{"formula": "Ti at the symmetric Σ9 (221)[1-10] tilt GB in Ir (fcc)", "case": "substituted for Ir, areal solute concentration 1.13 atoms/nm²", "xc": "r2SCAN + Landauer transport", "remark": "this method missed its lab check on pure metals' clean boundaries; may not be converged", "solute-induced increase in specific grain boundary resistance [fΩ m²]": 0.070, "areal resistance [fΩ m²]": 0.704, "average probability of electron reflection [%]": 58.0, "Landauer conductance per unit area [×10¹⁵ S/m²]": 0.8229}